Computed values

Within PET-OMat-S (machine-learned potential), a nanosheet of HfSn2STe4Se is found to have an energy of mixing from HfSn2SSe5 and HfSn2STe5 as such sheets of 13.26 meV/atom.